Computed values

1. lithium potassium molybdate (KLiMoO₄) (I4̄): HSE calculated smallest direct gap 6.322 eV
2. C14H22CuN4 (P-1), at 0.5 GPa: M06-SX net magnetic moment 0.02 μB per atom
3. La₂MnFeO₆ (R3̄): DFT-LDA density of states within about 0.2 eV of the Fermi level 1.147 states/eV per atom, spin polarisation near the Fermi level 11.37 %, largest spin moment on one atom 0.075 μB
4. PbCdSe₂ (P3m1), under an applied pressure of 4 GPa: HSE change in volume -8.633 %
5. LaLuV₂O₈ (I4̄m2): r²SCAN (remark: doubtful) hole mass (harmonic mean over directions) 1.641 m_e
6. MgHg3S2Se2 (R3m), +2% biaxial strain in the (0001) plane: mBJ calculated band gap 0.61 eV
7. TiCo₄Pt (F4̄3m): SevenNet-l3i5 (machine-learned potential) volume 12.4 Å³ per atom
8. Co₇Pd (P6̄m2), (101̄0) in-plane biaxial strain of +1%: GGA-PBEsol net magnetic moment 1.48 μB per atom
9. CIn₄Cl₆O (R3m), under an applied pressure of 1 GPa: rMS-RPBEl (remark: doubtful) hole mass (harmonic mean over directions) 1.133 m_e
10. CsAlCl₂Br₂ (R3m): r²SCAN mean electron effective mass 0.40 electron masses
11. MgGeS2 (P4/mmm): GGA-PBEsol volume 18.2 Å³ per atom
12. Fe₃CoPdMn (P3m1): HSE (remark: doubtful: it includes the strain energy of another functional's geometry) formation energy -0.02 eV per atom
13. Na₂Ba₂UO₂S₄ (P1̄), uniaxially strained by +3.6% along [001], zero transverse strain: HSE mean distance to the nearest neighbour 2.466 Å, shortest distance from O to its first shell of neighbours 1.845 Å, longest distance from O to its first shell of neighbours 1.845 Å
14. CO2 (Pbcn), at 1.5 GPa: r2SCAN+D3(BJ)-ATM mean electron effective mass 0.72 electron masses
15. CrRh₅ (P4/mmm), -2.4% uniaxial strain parallel to [100]: DFT-LDA density of states within about 0.2 eV of the Fermi level 1.157 states/eV per atom
16. In₃B₂Sb₃P₂ (C2/m): MGGAC (remark: doubtful) density of states within about 0.2 eV of the Fermi level 0.425 states/eV per atom